{"compound": "orthorhombic Sr₃Au₆Zn₃Al₂Ga", "space_group": "F222", "method": "DFT-r2SCAN", "electronic DOS in a window of about ±0.4 eV centered on the Fermi energy [states/eV per atom]": 0.438, "SrAu₂ZnGa–SrAu₂ZnAl mixing energy (I4̄m2 endmembers as reference) [meV per atom]": -1.210}
{"compound": "monoclinic Pd₃Au₄Cu", "space_group": "C2/m", "method": "vdW-DF-cx", "remark": "doubtful: the average over energy may be far from the value at the Fermi level itself, and can even change the other way", "electronic DOS in a window of about ±0.4 eV centered on the Fermi energy [states/eV per atom]": 0.533}